crystal & space group & system & method & remark & surface energy [J/m2] \\
\hline
Ti$_5$Mo & P$\bar{1}$ & (001) surface plane, 13.2 Å thick film & optPBE-vdW & doubtful: it includes the strain energy of another functional's geometry & 1.86 \\